Calculated properties

Q: What does r2SCAN give for fluorine incorporated in place of oxygen in an amorphous oxide of In, Ga and Zn in the atomic ratio 2:1:3 (per-site values, averaged) (remark: a learned potential made the glass; not checked against measurements; some of the neutral vacancies are shallow in r2SCAN, and may ionise in a larger cell)?
A: The Fermi level, counted upwards from the conduction band minimum, at which the ion takes two electrons and parts into a neutral O vacancy and a distant ion (charge +1) is 0.87 eV.

Task: estimate the RPBE on r2SCAN geometries result for Re on Ta's site in Ta5N6 [P63/mcm] (the lowest of the inequivalent sites) (remark: not checked against measurements).
Answer: Re impurity formation energy, referenced to bulk Re and bulk Ta 2.69 eV

Task: estimate the DD-RSH-CAM result for gold on the aluminum site in ordered Ga0.875Al0.125As [F-43m, no. 216] (ordered alloy) (remark: may be too deep).
Answer: PL band width W(300 K) for hole capture by the -2 state 0.19 eV

Task: estimate the harmonic transition-state theory on RPBE//rev-vdW-DF2 result for PH2* → PH* + H* on Co/Si-terminated CoSi2(110).
Answer: log10 k_fwd (s⁻¹) at 200 °C 9.7, log10 k_fwd (s⁻¹) at 300 °C 10.3, log10 k_fwd (s⁻¹) at 400 °C 10.8 and lg(k_rev/s⁻¹) at 300 °C, site-normalised, unit coverages 10.4

Task: estimate the PBE0-D3(BJ) on r2SCAN+rVV10 geometries result for one N2 molecule in a-TiO2 (remark: not checked against measurements; a learned potential made the glass; in some cells the gas only turns or shifts at the saddle, or the barrier is only a lower bound for its path, or a lower path may be missing, or one of the path's saddles is unconfirmed, so the barrier may be too low).
Answer: energy barrier for permeation from the gas phase to the highest saddle point on the most favourable path through the glass, median across 5 simulation cells 4.01 eV and activation energy for diffusion, from the most stable site to the top of the easiest path through the glass (median of 5 cells) 2.83 eV

Q: What does HISS give for a near-interface V_O plus H for Al2O3 on Ga-terminated GaAs(001) (0.1 Å into the amorphous Al2O3 from interface 1, the upper cation-terminated (001) face of GaAs against Al2O3) (remark: one site in one model; shallow levels aren't counted; includes a wider rearrangement of the stack; its depth differs with its charge)?
A: The stable charge state q at E_F = E_V (GaAs) is 3 e and the q (E_F at GaAs CBM) is -1 e.

Task: estimate the r2SCAN-D4/SMD//B3LYP-D4 result for Si–C bond cleavage by aqueous F⁻ in the low-k organosilicate cluster model SiF3-CH3 (no added explicit waters, c(etchant) = 1 mol dm⁻³, via an associative pathway) (remark: this method missed its lab check; rough, as its top isn't a saddle; B3LYP-D4 and ωB97M-V disagree, so the saddle may be misplaced; with so few waters the barrier may be far off).
Answer: log10(k_Eyring/s⁻¹) per bond at 25 °C with 1 mol/L etchant -29.3

Task: estimate the r2SCAN result for substitutional Cl on an Al site at the metastable Al-terminated θ-CuAl2(001)/N-terminated WC-type TaN(0001) coincidence interface (Al-site substitutional solute 1.7 Å off the interface plane, 1 solute per 1.08 nm², 3:15 surface-cell ratio, 15° in-plane rotation, TaN under 0.1% and -3.7% strain) (remark: not checked against measurements; an idealized interface, with no sites tried inside the TaN; the clean interface may be only metastable; may depend strongly on the coverage; a lower structure may exist; the solute relaxes over 1 Å off that site).
Answer: segregation energy relative to a substitutional site in bulk CuAl2 (negative = favorable segregation) -0.62 eV

Q: What does harmonic transition-state theory on optB88-vdW//rev-vdW-DF2 give for MoO2I2(a) → MoO2I(a) + I(a) on the Mo(111) facet (remark: the same calculation in rev-vdW-DF2 missed its lab check on barriers; a pose with a barely broken bond is lower; it probably has a faster way to split)?
A: The lg(k_rev/s⁻¹) at 300 °C, site-normalised, unit coverages is 6.1.

Q: What does r2SCAN+rVV10 give for the band of the bend of OH bonded to Si (mixed with the Si-O stretch of OH bonded to Si; motion of the slab's own bonds; the higher in wavenumber of 2 such; 2 modes per cell) at the reacting site before the step O-SiMe3* + Sn(NMe2)4 → O-Sn(NMe2)3* + SiMe3(NMe2) (earlier: SiMe3(NMe2) binds at O-H and loses NMe2 as HNMe2) on SiO2(101) (α-cristobalite, 4.9 single silanols/nm²) (cell area 1.6 nm²) (remark: such values missed their lab check in r2SCAN+rVV10)?
A: The intensity-weighted band centre (harmonic) is 975 cm⁻¹.

Q: What does harmonic transition-state theory on rev-vdW-DF2 give for the reaction Hf(NH3)Cp2Cl2* → Hf(NH3)Cp2Cl* + Cl* on Hf/N-terminated HfN(100) (remark: this method missed its lab check on barriers; no saddle, as the path falls straight to the products)?
A: The log10 k_fwd (s⁻¹) at 200 °C is 10.3, the log10 k_fwd (s⁻¹) at 300 °C is 10.8, the log10 k_fwd (s⁻¹) at 400 °C is 11.2 and the lg(k_rev/s⁻¹) at 300 °C, site-normalised, unit coverages is 5.9.

Task: estimate the r2SCAN on HSE06 geometries result for Ti on Hf's site next to a vacancy of O in HfO2 [Pca21] (charge +1, spin 1/2, on the O site with 4 Hf at a mean 2.18 Å, about C1 symmetry, nucleus: Ti with 6 O at 1.91 to 2.30 Å, part of the defect and with the most spin) (remark: the electron may be partly the host's own).
Answer: Voronoi atomic spin population ρ 0.811 electrons